Simulation summary

| crystal | symmetry | system | method | remark | result |
|---|---|---|---|---|---|
| Ge7Si | P3m1 | - | SevenNet-0 (machine-learned potential) | without LO-TO splitting | highest optical phonon frequency at Γ 313 cm⁻¹ |
| PbZnS2 | P-4m2 | - | PBE0@PBE | - | calculated minimum direct band gap 2.894 eV |
| ScGa2AlN4 | P-42m | at 8 GPa | PBEsol | - | calculated VBM–CBM gap 2.8 eV |
| Ca3TiCAs2 | P-6m2 | - | PBEsol | - | cell parameter a 3.742 Å; c lattice constant 12.88 Å; calculated density 3.507 g cm⁻³; average distance from each atom to its closest neighbor 2.597 Å |